Formula	Space group	Case	Theory	Remark	Result
Bi2Se2S	R3m	S self-interstitial	r²SCAN+rVV10 with HSE06 band edges	-	unpaired electrons (charge +4) 0.00; unpaired electrons (charge +3) 1; unpaired electrons (charge +2) 0.00; unpaired electrons (charge 0) 0.00
ZnBaP2O7	P-1	Zn vacancy defect	r²SCAN with HSE06 band edges	-	unpaired electrons (charge +2) 0.00; unpaired electrons (charge -1) 1; unpaired electrons (charge -2) 0.00
molybdenite (MoS2)	P63/mmc	Re at the Mo position adjacent to H at an interstitial site	r²SCAN	the donor level of Re_Mo is probably too deep	binding energy (positive if they attract) (Re_Mo(+1) + H_i(+1) → Re_Mo–H_i(+2)) -0.48 eV; binding energy (positive if they attract) (Re_Mo(0) + H_i(0) → Re_Mo–H_i(0)) 0.78 eV
BiSrSe2F	P4/nmm	(001) slab, outermost layer Se, subsurface Bi, from the bulk band edges	r²SCAN+rVV10	-	electron affinity 4.78 eV
MoO3	Pc	(10-1) slab, outermost layer a half-occupied layer of O, subsurface 2 O and Mo2O and, on the other side, outermost layer a half-occupied layer of O, subsurface O	r²SCAN	-	mean surface energy 0.62 J/m²; filled surface states above valence top 0.31 eV; mean tensile surface stress averaged over directions -0.3 N/m
InSiS3	P-31m	neutral S vacancy defect, S-rich	r²SCAN+rVV10	-	unrelaxed formation energy 3.11 eV; change of net moment 0.0 μB
Al3Fe4Mo	P4/mmm	neutral Mo vacancy defect, Mo-rich	r²SCAN	ends as Fe on Mo's site beside a vacancy of Fe	defect formation energy 1.28 eV
anatase TiO2	I41/amd	N at the O position adjacent to N at the O position	HSE	a level of N_O–N_O may be missing	metastable transition level above valence band (-1/-2) 1.83 eV; metastable transition level below conduction band (-1/-2) 1.81 eV
kyawthuite (BiSbO4)	C2/c	Cr on Sb's site	r²SCAN with HSE06 band edges	-	unpaired electrons (charge +2) 1; unpaired electrons (charge +1) 0.00; unpaired electrons (charge 0) 1; unpaired electrons (charge -1) 2; unpaired electrons (charge -2) 3
EuCl3O12	P63/m	(11-20) slab, outermost layer O, subsurface 2 O, a half-occupied layer of Cl2O2, 2 O, Cl, 2 O and Cl	r²SCAN	-	outer atoms move out from slab middle (O) -0.06 Å
NbCrGaO6	P42nm	(110) slab, outermost layer 3 O, subsurface Ga2Cr2Nb2O6, from the bulk band edges	HSE	-	electron affinity 5.79 eV
ZnBe3Te4	P-43m	Al on Be's site	HSE	-	transition level above valence band (+1/-1) 2.39 eV; transition level below conduction band (+1/-1) 0.32 eV
HgBeS2	Pna21	(110) surface, ending in BeS over BeS and, on the other side, ending in S over Be	r²SCAN	-	mean surface energy 0.39 J/m²; mean tensile surface stress averaged over directions 0.2 N/m
orthorhombic BaCO3	Pnma	La at the Ba position	r²SCAN with HSE06 band edges	further charges may be stable	unpaired electrons (charge +1) 0.00; unpaired electrons (charge 0) 1
WSrBa2O6	R-3	Sr on the Ba site	r²SCAN with HSE06 band edges	-	transition level above valence band (+2/0) 0.94 eV; transition level below conduction band (+2/0) 3.50 eV
PbTe0.371Se0.629	Fm-3m	random alloy	HSE	-	computed band gap 0.86 eV